Simulation summary

formula	system	theory	shortest bond length from Hf to the ligand's carbonyl O [Å]	longest bond length from Hf to the ligand's carbonyl O [Å]	min. Hf–water bond length [Å]	maximum Hf–O distance to coordinated water [Å]
Hf(C5H7O2)2(H2O)4²⁺ (aq)	square antiprismatic, singlet, ligand bound by 4 carbonyl O; ligand, in any protonation state: acetylacetonate	B3LYP-D4/C-PCM with no outer waters	2.127	2.140	2.285	2.329